First-principles data

ωB97X-D3(BJ) run on oxidative addition reaction PtCl2(CO)2 + SiHCl3 → PtH(SiCl3)Cl2(CO)2 in the gas phase finished: Hirshfeld charge on the Pt in the product = 0.36 e
ωB97X-D3(BJ) run on gas-phase oxidative addition Pt(CH3)2(cod) + H2S → PtH(CH3)2(cod)(SH), cod: 1,5-cyclooctadiene (remark: the path may end in a higher isomer of the product) finished: Hirshfeld charge on the Pt in the product = 0.46 e